Computed values

r2SCAN+rVV10 gives a Si atom (in C3H9OSi; bonded to O and 3 C) of reacted SiMe3(OH) (split into C3H9OSi (on Hf) and H (on O)) on bare monoclinic-phase HfO2 (-111) substrate (coverage 0.76 per nm²) (remark: other products may be lower) a d(Si–O) of 1.63 angstrom, a shortest Si–C bond length of 1.86 angstrom, a maximum bond distance r_max(Si–C) of 1.88 angstrom and a z coordinate relative to the highest non-hydrogen atom of the slab without adsorbate of 2.0 angstrom.